| Compound | System | Functional | Remark | ΔG°(25 °C) [kJ mol⁻¹] |
|---|---|---|---|---|
| aqueous conversion of [Sr(C5H7O2)(OH)(H2O)5] (distorted dodecahedral, singlet, ligand bound by 2 carbonyl O) to [Sr(C5H7O2)(OH)(H2O)4] (capped trigonal prismatic, singlet, ligand bound by 2 carbonyl O) | balanced by liquid water; ligand, in any protonation state: acetylacetonate | PBE0-D3(BJ)/SMD//B3LYP-D4 with no outer waters | not checked against measurements | -5.5 |
| the aqueous conversion of [Sn(C3H4N2)2(H2O)3]²⁺ (roughly square pyramidal, singlet, ligand bound by 2 ring N, protonated at ring N ×2) to [Sn(C3H4N2)2(H2O)2]²⁺ (seesaw, singlet, ligand bound by 2 ring N, protonated at ring N ×2) | balanced by liquid water; ligand, in any protonation state: pyrazole | ωB97M-V/SMD//B3LYP-D4 with no outer waters | not checked against measurements | -5.9 |
| aqueous conversion of [La(C2O4)2(H2O)4]⁻ (dodecahedral, singlet, ligand bound by 4 carboxyl O) to [La(C2O4)2(H2O)3]⁻ (pentagonal bipyramidal, singlet, ligand bound by 4 carboxyl O) | balanced by liquid water; ligand, in any protonation state: oxalate | r²SCAN-D4/SMD//B3LYP-D4 with no outer waters | not checked against measurements | 4.5 |
| aqueous conversion of [Ta(C2H4O2)(OH)4]⁻ (distorted octahedral, singlet, ligand bound by 2 alcohol O) to [Ta(C2H5O2)(OH)5]⁻ (octahedral, singlet, ligand bound by 1 alcohol O, protonated at alcohol O) | balanced by liquid water; ligand, in any protonation state: ethylene glycol | r²SCAN-D4/SMD//B3LYP-D4 with no outer waters | not checked against measurements | 15.0 |
| aqueous conversion of [MoO2(C2HO4)2(H2O)] (octahedral, singlet, ligand bound by 3 carboxyl O, protonated at carboxyl O ×2) to [MoO2(C2HO4)2(H2O)2] (octahedral, singlet, ligand bound by 2 carboxyl O, protonated at carboxyl O ×2) | balanced by liquid water; ligand, in any protonation state: oxalate | ωB97M-V/SMD//B3LYP-D4 with 12 explicit outer waters and a learned potential's vibrations | not checked against measurements; unsure by about 10 kJ/mol | 14.0 |
| the aqueous conversion of [Ba(HO2)(H2O)8]⁺ (capped square antiprismatic, singlet, ligand bound by 1 OH, protonated at coordinated O) to [Ba(H2O2)(OH)(H2O)7]⁺ (capped square antiprismatic, singlet, ligand bound by 1 OH, protonated at O and coordinated O) | balanced by liquid water; ligand, in any protonation state: peroxide | ωB97M-V/SMD//B3LYP-D4 with no outer waters | not checked against measurements | 2.5 |
| aqueous conversion of [La(C6H4O2)(OH)(H2O)4] (pentagonal bipyramidal, singlet, ligand bound by 2 phenolic O) to [La(C6H4O2)(OH)(H2O)3] (trigonal prismatic, singlet, ligand bound by 2 phenolic O) | balanced by liquid water; ligand, in any protonation state: catecholate | ωB97M-V/SMD//B3LYP-D4 with 12 explicit outer waters and a learned potential's vibrations | not checked against measurements; unsure by about 10 kJ/mol | 12.0 |
| aqueous conversion of [VO(C6H5O7)(OH)(H2O)]⁻ (octahedral, singlet, ligand bound by 1 alcohol O and 2 carboxyl O, protonated at carboxyl O) to [VO2(C6H6O7)(H2O)]⁻ (square pyramidal, singlet, ligand bound by 1 alcohol O and 1 carboxyl O, protonated at carboxyl O ×2) | balanced by liquid water; ligand, in any protonation state: citrate | ωB97M-V/SMD//B3LYP-D4 with 12 explicit outer waters and a learned potential's vibrations | not checked against measurements; unsure by about 10 kJ/mol | 3.0 |
| aqueous conversion of [Ca(NO3)(OH)(H2O)5] (distorted pentagonal bipyramidal, singlet, ligand bound by 1 O) to [Ca(NO3)(OH)(H2O)4] (capped trigonal prismatic, singlet, ligand bound by 2 O) | balanced by liquid water; ligand, in any protonation state: nitrate | ωB97M-V/SMD//B3LYP-D4 with no outer waters | not checked against measurements | 0.3 |
| the aqueous conversion of [Sr(C3H3O4)(H2O)6]⁺ (dodecahedral, singlet, ligand bound by 2 carboxyl O, protonated at carboxyl O) to [Sr(C3H3O4)(H2O)7]⁺ (square antiprismatic, singlet, ligand bound by 1 carboxyl O, protonated at carboxyl O) | balanced by liquid water; ligand, in any protonation state: malonate | r²SCAN-D4/SMD//B3LYP-D4 with no outer waters | not checked against measurements | 1.0 |
| aqueous conversion of [Sc(C2H4NO2)2(H2O)3]⁺ (capped octahedral, singlet, ligand bound by 2 amine N and 2 carboxyl O) to [Sc(C2H4NO2)2(H2O)4]⁺ (dodecahedral, singlet, ligand bound by 2 amine N and 2 carboxyl O) | balanced by liquid water; ligand, in any protonation state: glycinate | r²SCAN-D4/SMD//B3LYP-D4 with no outer waters | not checked against measurements | 7.2 |
| aqueous conversion of [Te(H3SiO4)(OH)3] (seesaw, singlet, ligand bound by 1 O, protonated at O ×3) to [TeO(H3SiO4)(OH)(H2O)2] (square pyramidal, singlet, ligand bound by 1 O, protonated at O ×3) | balanced by liquid water; ligand, in any protonation state: silicate | PBE0-D3(BJ)/SMD//B3LYP-D4 with no outer waters | not checked against measurements | 15.6 |
| the aqueous conversion of [Fe(CH2N5)2(H2O)4] (octahedral, quintet, ligand bound by 2 ring N) to [Fe(CH2N5)(CH3N5)(OH)(H2O)2] (trigonal bipyramidal, quintet, ligand bound by 2 ring N, protonated at ring N) | balanced by liquid water; ligand, in any protonation state: 5-aminotetrazolate | ωB97M-V/SMD//B3LYP-D4 with no outer waters | not checked against measurements | 18.5 |
| aqueous conversion of [Sc(H3SiO4)2(H2O)4]⁺ (octahedral, singlet, ligand bound by 2 O, protonated at O ×6) to [Sc(H3SiO4)2(H2O)5]⁺ (pentagonal bipyramidal, singlet, ligand bound by 2 O, protonated at O ×6) | balanced by liquid water; ligand, in any protonation state: silicate | LC-ωPBE-D3(BJ)/SMD//B3LYP-D4 with no outer waters | not checked against measurements | 24.3 |
| aqueous conversion of [VF2(OH)2(H2O)2]⁻ (distorted octahedral, triplet) to [VF2(OH)2]⁻ (tetrahedral, triplet) | H₂O(l) used to balance the equation | r²SCAN-D4/SMD//B3LYP-D4 with no outer waters | not checked against measurements | 11.7 |
| aqueous conversion of [Pb(C4H5O6)(H2O)4]⁺ (roughly square pyramidal, singlet, ligand bound by 1 carboxyl O, protonated at alcohol O ×2 and carboxyl O) to [Pb(C4H5O6)(H2O)2]⁺ (pyramidal, with the ion at the apex, singlet, ligand bound by 1 alcohol OH and 1 carboxyl O, protonated at alcohol O, carboxyl O and coordinated alcohol O) | balanced by liquid water; ligand, in any protonation state: L-tartrate | ωB97M-V/SMD//B3LYP-D4 with no outer waters | not checked against measurements | -1.6 |
| aqueous conversion of [Sr(C3H2O4)(H2O)7] (square antiprismatic, singlet, ligand bound by 1 carboxyl O) to [Sr(C3H2O4)(H2O)6] (square antiprismatic, singlet, ligand bound by 2 carboxyl O) | balanced by liquid water; ligand, in any protonation state: malonate | ωB97M-V/SMD//B3LYP-D4 with no outer waters | not checked against measurements | -4.5 |
| aqueous conversion of [Sc(C3H3O4)(H2O)5]²⁺ (pentagonal bipyramidal, singlet, ligand bound by 2 carboxyl O, protonated at carboxyl O) to [Sc(C3H3O4)(H2O)4]²⁺ (octahedral, singlet, ligand bound by 2 carboxyl O, protonated at carboxyl O) | balanced by liquid water; ligand, in any protonation state: malonate | LC-ωPBE-D3(BJ)/SMD//B3LYP-D4 with no outer waters | not checked against measurements | 1.0 |
| aqueous conversion of [Ce(C2H4O7P2)(H2O)4]⁻ (roughly pentagonal bipyramidal, doublet, ligand bound by 3 phosphoryl O, protonated at alcohol O) to [Ce(C2H5O7P2)(OH)(H2O)5]⁻ (square antiprismatic, doublet, ligand bound by 2 phosphoryl O, protonated at alcohol O and phosphoryl O) | balanced by liquid water; ligand, in any protonation state: 1-hydroxyethane-1,1-diphosphonate | r²SCAN-D4/SMD//B3LYP-D4 with no outer waters | not checked against measurements; Ce's f orbital was held fixed, which can move it by several kJ/mol | 16.0 |
| aqueous conversion of [Cu(C4H4O4)(H2O)2]⁻ (seesaw, singlet, ligand bound by 2 carboxyl O) to [Cu(C4H5O4)(OH)]⁻ (linear, singlet, ligand bound by 1 carboxyl O, protonated at carboxyl O) | balanced by liquid water; ligand, in any protonation state: succinate | ωB97M-V/SMD//B3LYP-D4 with 12 explicit outer waters and a learned potential's vibrations | not checked against measurements; unsure by about 10 kJ/mol | 38.0 |
| the aqueous conversion of [Ga(C5H10NO2S)(H2O)4]²⁺ (octahedral, singlet, ligand bound by 1 amine N and 1 carboxyl O) to [Ga(C5H10NO2S)(H2O)3]²⁺ (octahedral, singlet, ligand bound by 1 amine N, 1 carboxyl O and 1 thioether S) | balanced by liquid water; ligand, in any protonation state: L-methioninate | LC-ωPBE-D3(BJ)/SMD//B3LYP-D4 with no outer waters | not checked against measurements | -4.4 |
| aqueous conversion of [Sr(C4H4O6)(H2O)6] (dodecahedral, singlet, ligand bound by 2 carboxyl O, protonated at alcohol O ×2) to [Sr(C4H4O6)(H2O)5] (dodecahedral, singlet, ligand bound by 2 alcohol OH and 1 carboxyl O, protonated at coordinated alcohol O ×2) | balanced by liquid water; ligand, in any protonation state: L-tartrate | r²SCAN-D4/SMD//B3LYP-D4 with no outer waters | not checked against measurements | -1.1 |
| aqueous conversion of [Cu(C3H5O3)(H2O)2] (distorted T-shaped, singlet, ligand bound by 1 carboxyl O, protonated at alcohol O) to [Cu(C3H5O3)(H2O)] (T-shaped, singlet, ligand bound by 1 alcohol OH and 1 carboxyl O, protonated at coordinated alcohol O) | balanced by liquid water; ligand, in any protonation state: L-lactate | r²SCAN-D4/SMD//B3LYP-D4 with no outer waters | not checked against measurements | 2.7 |
| aqueous conversion of [Cu(C10H8N2)(H2O)2]⁺ (tetrahedral, singlet, ligand bound by 2 ring N) to [Cu(C10H8N2)(H2O)]⁺ (T-shaped, singlet, ligand bound by 2 ring N) | balanced by liquid water; ligand, in any protonation state: 2,2′-bipyridine | ωB97M-V/SMD//B3LYP-D4 with 12 explicit outer waters and a learned potential's vibrations | not checked against measurements; unsure by about 10 kJ/mol | 24.0 |
| aqueous conversion of [Pb(C3H2O4)(OH)(H2O)2]⁻ (distorted seesaw, singlet, ligand bound by 1 carboxyl O) to [Pb(C3H2O4)(OH)]⁻ (trigonal pyramidal, singlet, ligand bound by 2 carboxyl O) | balanced by liquid water; ligand, in any protonation state: malonate | ωB97M-V/SMD//B3LYP-D4 with no outer waters | not checked against measurements | -28.9 |
| aqueous conversion of [Hf(C5H7NO4)(OH)2(H2O)2] (distorted pentagonal bipyramidal, singlet, ligand bound by 1 amine N and 2 carboxyl O) to [Hf(C5H7NO4)(OH)2(H2O)] (octahedral, singlet, ligand bound by 1 amine N and 2 carboxyl O) | balanced by liquid water; ligand, in any protonation state: L-glutamate | PBE0-D3(BJ)/SMD//B3LYP-D4 with no outer waters | not checked against measurements | -8.5 |
| the aqueous conversion of [Ce(C2O4)(H2O)7]⁺ (capped square antiprismatic, doublet, ligand bound by 2 carboxyl O) to [Ce(C2O4)(H2O)5]⁺ (capped trigonal prismatic, doublet, ligand bound by 2 carboxyl O) | balanced by liquid water; ligand, in any protonation state: oxalate | PBE0-D3(BJ)/SMD//B3LYP-D4 with no outer waters | not checked against measurements | -6.9 |
| the aqueous conversion of [Zn(C3H4N2)2(OH)(H2O)2]⁺ (trigonal bipyramidal, singlet, ligand bound by 2 ring N, protonated at ring N ×2) to [Zn(C3H4N2)2(OH)(H2O)]⁺ (tetrahedral, singlet, ligand bound by 2 ring N, protonated at ring N ×2) | balanced by liquid water; ligand, in any protonation state: pyrazole | LC-ωPBE-D3(BJ)/SMD//B3LYP-D4 with no outer waters | not checked against measurements | -12.4 |
| aqueous conversion of [TiF2(OH)2(H2O)2]⁻ (distorted octahedral, doublet) to [TiF2(OH)2(H2O)]⁻ (trigonal bipyramidal, doublet) | H₂O(l) used to balance the equation | ωB97M-V/SMD//B3LYP-D4 with no outer waters | not checked against measurements | -0.3 |
| the aqueous conversion of [Sn(C2H3N3)2(H2O)3]²⁺ (roughly square pyramidal, singlet, ligand bound by 2 ring N, protonated at ring N ×2) to [Sn(C2H3N3)2(H2O)]²⁺ (trigonal pyramidal, singlet, ligand bound by 2 ring N, protonated at ring N ×2) | balanced by liquid water; ligand, in any protonation state: 1,2,4-triazole | PBE0-D3(BJ)/SMD//B3LYP-D4 with no outer waters | not checked against measurements | -2.9 |
| aqueous conversion of [Ge(C4H4O5)(OH)3]⁻ (trigonal bipyramidal, singlet, ligand bound by 1 alcohol O and 1 carboxyl O, protonated at carboxyl O) to [Ge(C4H3O5)(OH)2(H2O)]⁻ (octahedral, singlet, ligand bound by 1 alcohol O and 2 carboxyl O) | balanced by liquid water; ligand, in any protonation state: L-malate | ωB97M-V/SMD//B3LYP-D4 with 12 explicit outer waters and a learned potential's vibrations | not checked against measurements; unsure by about 10 kJ/mol | 4.0 |
| aqueous conversion of [Te(C4H3O6)(OH)4]⁻ (octahedral, singlet, ligand bound by 2 alcohol O, protonated at carboxyl O) to [TeO(C4H4O6)(OH)3]⁻ (octahedral, singlet, ligand bound by 2 alcohol O, protonated at carboxyl O ×2) | balanced by liquid water; ligand, in any protonation state: L-tartrate | LC-ωPBE-D3(BJ)/SMD//B3LYP-D4 with no outer waters | not checked against measurements | 7.0 |